HSE06 gives an interstitial H atom near the interface of HfO2 with GaN(0001) (amorphous HfO2 side of interface 1, 1.3 Å in, GaN Ga face (0001), bonds to 1 O when q = +1, to 2 Hf when q = -1) (remark: one site in one model; the H stays a proton, with its electrons on the stack's own atoms; this method missed its lab check) a Fermi contact coupling of 177Hf at the atom carrying the most spin, charge state 0 of 130.9 MHz.
r2SCAN+rVV10 gives the band of the Si-O stretch of OH bonded to Si (mixed with the bend of OH bonded to Si; motion of the slab's own bonds; the higher in wavenumber of 2 such; one mode per cell) at the reacting site after the step O-HfCl2(OH)* + H2O → O-HfCl(OH)2* + HCl (earlier: HfCl4 binds at O-H and loses Cl as HCl, then H2O replaces the grafted group's Cl with OH, releasing HCl) on hydroxylated (101) face of α-cristobalite SiO2 with 4.9 OH nm⁻² present as single silanols (slab model with a cell area of 1.6 nm²) (remark: the product may have lower forms) a ⟨d⟩ of the stretching bonds of 1.614 Å, a k_∥ (Cartesian, interatomic, along the bond) of 28.0 eV/Å² and a band composition (share of the assigned motion) of 40 %.
r2SCAN + Kubo-Greenwood on PBEsol geometries predicts that amorphous Ta54Si36N10 (melt-quenched, atoms at rest) (remark: this method missed its lab check on glasses; quenched so fast that a real film may be bonded otherwise; a learned potential made the glass) has a residual resistivity of 185 uOhm cm.
PBEsol on HSE06 geometries predicts that an O vacancy (charge 0; 2.3 Å into the amorphous SiO2 from the interface at the C face (000-1) of 4H-SiC; nearest its centre are Si at 1.4 Å, Si at 1.4 Å and O at 2.4 Å) in a stack of nitrided SiO2 on the (0001) and (000-1) faces of 4H-SiC (remark: atoms' shifts narrowly missed their lab check; one small model of the interface) has an initial-state contribution to the defect-induced Si 2p binding-energy shift of an atom 3.2 Å from the defect's center of 0.05 eV, an average initial-state O 1s BE shift due to the defect for 2 atoms 3.3 Å from its center of 0.07 eV, an initial-state contribution to the defect-induced Si 2p binding-energy shift of an atom 3.4 Å from the defect's center of 0.01 eV, an initial-state contribution to the defect-induced Si 2p binding-energy shift of an atom 3.5 Å from the defect's center of 0.02 eV, an initial-state contribution to the defect-induced O 1s binding-energy shift of an atom 3.5 Å from the defect's center of 0.01 eV and an initial-state contribution to the defect-induced Si 2p binding-energy shift of an atom 3.7 Å from the defect's center of -0.03 eV.